First-principles data

crystal  case  theory  remark  result
F at the asymmetric 60° grain boundary (-9 3 4)/(-5 -1 20) in C11b MoSi2  minimum-energy arrangement found, solute density 3.32 atoms nm⁻²  DFT (r2SCAN)  not checked against measurements; the solute changed the boundary's structure; counted from an added atom in the bulk, though it's lower there on a host's site; may not be converged with the cell's size; a lower structure may exist  segregation energy from an interstitial site in bulk MoSi2 (negative if bound) (mean per solute atom) -4.55 eV
interstitial B at the coincidence interface of tetragonal MoSi2(110) with O-terminated α-quartz SiO2(0001)  1 solute per 1.59 nm², 9:7 surface unit cell match, twist angle 19°, SiO2 strain 4.4% and 4%  DFT (r2SCAN)  not checked against measurements; an idealized interface, with no sites tried inside the SiO2; the partner has distorted  E_seg,min (bulk interstitial reference in MoSi2, negative = bound) -2.20 eV